{"formula": "amorphous Al77Hf17Sr6 oxynitride with 7% N", "xc": "r²SCAN+rVV10", "remark": "a learned potential made the glass", "mass density ρm [g/cm³]": 4.578, "Young's modulus (Y) [GPa]": 146, "average number of nearest neighbors per cation": 4.87, "average nearest-neighbor bond length [angstrom]": 1.944, "energy of formation [eV per atom]": -3.18}
{"formula": "Ge13Sb15Se72 glass (at.%)", "xc": "r²SCAN with HSE06's shift", "remark": "a learned potential made the glass", "refractive index n at λ = 1550 nm": 2.805}
{"formula": "amorphous Ge47Te27Se26", "xc": "r²SCAN+rVV10", "remark": "a learned potential made the glass", "mass density ρm [g/cm³]": 5.122, "Young's modulus (Y) [GPa]": 27.6, "average coordination number Z": 2.95, "average nearest-neighbor bond length [angstrom]": 2.608, "energy of formation [eV per atom]": -0.0346}
{"formula": "Al2O3–Ta2O5–SiO2 glass (64.2 mol% Al2O3, 19.3 mol% Ta2O5, 16.5 mol% SiO2)", "xc": "HSE06", "remark": "a learned potential made the glass", "computed Eg (with band tails) [eV]": 5.21}
{"formula": "Ge39Si17Se44 glass (at.%)", "xc": "r²SCAN+rVV10", "remark": "a learned potential made the glass", "mass density ρm [g/cm³]": 4.269, "Young's modulus (Y) [GPa]": 35.4, "average coordination number Z": 3.12, "average nearest-neighbor bond length [angstrom]": 2.421, "energy of formation [eV per atom]": -0.127}
{"formula": "amorphous In57Zn26Sn11W6 oxide", "xc": "r²SCAN with HSE06's shift", "remark": "a learned potential made the glass", "computed Tauc band gap [eV]": 2.39, "refractive index n at λ = 633 nm": 2.108}
{"formula": "HfO2–TiO2–La2O3 glass (57.1 mol% HfO2, 37 mol% TiO2, 5.8 mol% La2O3)", "xc": "r²SCAN+rVV10", "remark": "a learned potential made the glass", "mass density ρm [g/cm³]": 7.163, "Young's modulus (Y) [GPa]": 122, "average number of nearest neighbors per cation": 6.25, "average nearest-neighbor bond length [angstrom]": 2.112, "energy of formation [eV per atom]": -3.60}
{"formula": "SiO2–Al2O3–B2O3 glass (73.4 mol% SiO2, 23.4 mol% Al2O3, 3.2 mol% B2O3)", "xc": "r2SCAN", "remark": "a learned potential made the glass", "εs": 4.94}
{"formula": "Ge20Sb12Te46S22 glass (at.%)", "xc": "r2SCAN", "remark": "a learned potential made the glass", "εs": 24.1}
{"formula": "amorphous Si59Mg21P13Ge7 oxide", "xc": "r²SCAN with HSE06's shift", "remark": "a learned potential made the glass", "computed Tauc band gap [eV]": 5.88, "refractive index n at λ = 633 nm": 1.536}
{"formula": "amorphous Zr79La13Hf8 oxide", "xc": "r²SCAN+rVV10", "remark": "a learned potential made the glass", "mass density ρm [g/cm³]": 5.972, "Young's modulus (Y) [GPa]": 139, "average number of nearest neighbors per cation": 6.68, "average nearest-neighbor bond length [angstrom]": 2.190, "energy of formation [eV per atom]": -3.69}
{"formula": "Ga2O3–SnO2 glass (42.9 mol% Ga2O3, 57.1 mol% SnO2)", "xc": "r2SCAN", "remark": "a learned potential made the glass", "εs": 13.7}
{"formula": "amorphous Al50Nb35Ti15 oxide", "xc": "r²SCAN with HSE06's shift", "remark": "a learned potential made the glass", "computed Tauc band gap [eV]": 4.24, "refractive index n at λ = 633 nm": 2.014}
{"formula": "Ta2O5–SiO2–La2O3 glass (41.7 mol% Ta2O5, 48.5 mol% SiO2, 9.8 mol% La2O3)", "xc": "r²SCAN with HSE06's shift", "remark": "a learned potential made the glass", "computed Tauc band gap [eV]": 4.91, "refractive index n at λ = 633 nm": 1.918}
{"formula": "Al0.73La0.27O1.09N0.27 glass", "xc": "r²SCAN+rVV10", "remark": "a learned potential made the glass", "mass density ρm [g/cm³]": 4.222, "Young's modulus (Y) [GPa]": 123, "average number of nearest neighbors per cation": 4.89, "average nearest-neighbor bond length [angstrom]": 2.081, "energy of formation [eV per atom]": -2.95}
{"formula": "Nb2O5–SiO2 glass (63.9 mol% Nb2O5, 36.1 mol% SiO2)", "xc": "r²SCAN+rVV10", "remark": "a learned potential made the glass", "mass density ρm [g/cm³]": 3.758, "Young's modulus (Y) [GPa]": 61.7, "average number of nearest neighbors per cation": 5.12, "average nearest-neighbor bond length [angstrom]": 1.888, "energy of formation [eV per atom]": -2.85}
{"formula": "Ga8Sb13Te79 glass (at.%)", "xc": "r²SCAN+D3", "remark": "a learned potential made the glass", "ΔEf [eV per atom]": -0.0138}
{"formula": "Al2O3-Y2O3 glass (molar ratio 80:20)", "xc": "r²SCAN+rVV10", "remark": "a learned potential made the glass", "mass density ρm [g/cm³]": 3.600, "Young's modulus (Y) [GPa]": 128, "average number of nearest neighbors per cation": 4.85, "average nearest-neighbor bond length [angstrom]": 1.942, "energy of formation [eV per atom]": -3.35}
{"formula": "Ge30Si16Se41S13 glass (at.%)", "xc": "r²SCAN with HSE06's shift", "remark": "a learned potential made the glass; this method failed a lab check: Tauc gap, between like materials", "computed Tauc band gap [eV]": 1.09}
{"formula": "amorphous As24Te55Se21", "xc": "r²SCAN+rVV10", "remark": "a learned potential made the glass", "mass density ρm [g/cm³]": 5.234, "Young's modulus (Y) [GPa]": 17.4, "average coordination number Z": 2.34, "average nearest-neighbor bond length [angstrom]": 2.640, "energy of formation [eV per atom]": 0.0759}
{"formula": "amorphous Si65Y24Al11 oxide", "xc": "r²SCAN with HSE06's shift", "remark": "a learned potential made the glass", "computed Tauc band gap [eV]": 6.56, "refractive index n at λ = 633 nm": 1.615}
{"formula": "SnO2–GeO2–In2O3–ZnO glass (55.9 mol% SnO2, 28 mol% GeO2, 7.5 mol% In2O3, 8.6 mol% ZnO)", "xc": "r2SCAN", "remark": "a learned potential made the glass", "εs": 12.3}
{"formula": "Si0.57B0.28Ba0.15O0.93N0.52 glass", "xc": "r2SCAN", "remark": "a learned potential made the glass", "εs": 7.04}
{"formula": "Si0.51La0.31Y0.18O0.93N0.55 glass", "xc": "HSE06", "remark": "a learned potential made the glass", "computed Eg (with band tails) [eV]": 4.16}